Within PBEsol, the band of the rock of CH2 bonded to C and N (mixed with the rock of CH3 bonded to C; rock of CH3 bonded to N; the higher in wavenumber of 2 such; one mode per cell) at the reacting site after the step O-H* + Hf(NEtMe)4 → O-Hf(NEtMe)3* + HNEtMe on OH/H-terminated Si(100)-(2×1) (one of each per dimer, all OH on the same side of the dimer row) (A_cell = 1.2 nm²) (remark: the product may have lower forms) is found to have a harmonic frequency of 1110 cm^-1.
Within rev-vdW-DF2, the band of the bend of OH bonded to two Hf (the higher in wavenumber of 2 such; one mode per cell) at the reacting site before the step Mo(CO)6 → Mo(CO)5* + CO on hydroxylated (-111) surface of monoclinic HfO2 with 2.3 terminal OH/nm² and 2.3 bridging OH/nm² (A_cell = 1.3 nm²) (remark: such values missed their lab check in r2SCAN+rVV10) is found to have a harmonic frequency of 1080 cm^-1.
The band of the antisymmetric Si-O stretch of OH bonded to Si (mixed with the motion of the slab's own bonds; one mode per cell) on amorphous SiO2 surface carrying 2.1 × 10¹⁴ OSi(CH3)3/cm² and 2.1 × 10¹⁴ OH/cm² (A_cell = 1.5 nm²) was studied in rev-vdW-DF2 (remark: such values missed their lab check in r2SCAN+rVV10; one small patch, and a learned potential made the glass), where its harmonic frequency equals 1030 cm^-1.